DFT results

reaction RhF6(g) + 3 chd(g) → Rh(s) + 3 C6H6(g) + 6 HF(g), chd: 1,3-cyclohexadiene / r²SCAN+rVV10//rev-vdW-DF2 (remark: this method missed its lab check, putting depositions too far uphill) / electronic reaction energy -7.69 eV / reaction free energy with each gas at 1 bar (200 °C) -11.10 eV / reaction free energy with each gas at 1 bar (300 °C) -11.76 eV / reaction free energy with each gas at 1 bar (400 °C) -12.43 eV
the reaction 13 AlH(CH3)2(g) + TiF4(g) → Al3Ti(s) + 6 Al(CH3)3(g) + 4 Al(CH3)2F(g) + 13/2 H2(g) / optB88-vdW//rev-vdW-DF2 (remark: this method missed its lab check, putting depositions too far uphill) / electronic reaction energy -6.97 eV / reaction free energy with each gas at 1 bar (200 °C) -6.94 eV / reaction free energy with each gas at 1 bar (300 °C) -7.00 eV / reaction free energy with each gas at 1 bar (400 °C) -7.06 eV
reaction 1/2 [ScCl3]2(g) + 9 Al(CH3)2Cl(g) → Al3Sc(s) + 6 Al(CH3)Cl2(g) + 12 CH3(g) / rev-vdW-DF2 (remark: this method missed its lab check, putting depositions too far uphill) / electronic reaction energy 22.42 eV / reaction free energy with each gas at 1 bar (200 °C) 16.34 eV / reaction free energy with each gas at 1 bar (300 °C) 15.30 eV / reaction free energy with each gas at 1 bar (400 °C) 14.26 eV
the reaction 3 Mo(C6H6)2(g) + SiH4(g) → Mo3Si(s) + 6 C6H6(g) + 2 H2(g) / optB88-vdW//rev-vdW-DF2 (remark: this method missed its lab check, putting depositions too far uphill) / electronic reaction energy -5.98 eV / reaction free energy with each gas at 1 bar (200 °C) -8.80 eV / reaction free energy with each gas at 1 bar (300 °C) -9.38 eV / reaction free energy with each gas at 1 bar (400 °C) -9.95 eV
the reaction MoH2(EtCp)2(g) + 4 CH3CH(CH3)OH(g) → Mo(s) + 4 CH3C(CH3)O(g) + 7 C2H4(g) / RPBE//rev-vdW-DF2 (remark: this method missed its lab check, putting depositions too far uphill) / electronic reaction energy 3.20 eV / reaction free energy with each gas at 1 bar (200 °C) -2.53 eV / reaction free energy with each gas at 1 bar (300 °C) -3.61 eV / reaction free energy with each gas at 1 bar (400 °C) -4.68 eV
reaction Ni(tmeda)Cl2(g) + 5/2 SiH4(g) → NiSi2(s) + tmeda(g) + 1/2 SiCl4(g) + 5 H2(g), tmeda: tetramethylethylenediamine / rev-vdW-DF2 (remark: this method missed its lab check, putting depositions too far uphill) / electronic reaction energy -2.37 eV / reaction free energy with each gas at 1 bar (200 °C) -4.26 eV / reaction free energy with each gas at 1 bar (300 °C) -4.60 eV / reaction free energy with each gas at 1 bar (400 °C) -4.96 eV
reaction 3 Ir(CH2CHCH2)3(g) + 5 SiH3CH3(g) → Ir3Si5(s) + 9 CH3CHCH2(g) + 5/2 C2H4(g) + 11/2 H2(g) / r²SCAN+rVV10//rev-vdW-DF2 (remark: this method missed its lab check, putting depositions too far uphill) / electronic reaction energy -7.87 eV / reaction free energy with each gas at 1 bar (200 °C) -14.31 eV / reaction free energy with each gas at 1 bar (300 °C) -15.61 eV / reaction free energy with each gas at 1 bar (400 °C) -16.91 eV
the reaction NbCl5(g) + 11/2 Si2Cl6(g) + H2(g) → NbSi2(s) + 9 SiCl4(g) + 2 HCl(g) / rev-vdW-DF2 (remark: this method missed its lab check, putting depositions too far uphill) / electronic reaction energy -0.80 eV / reaction free energy with each gas at 1 bar (200 °C) -2.71 eV / reaction free energy with each gas at 1 bar (300 °C) -3.06 eV / reaction free energy with each gas at 1 bar (400 °C) -3.39 eV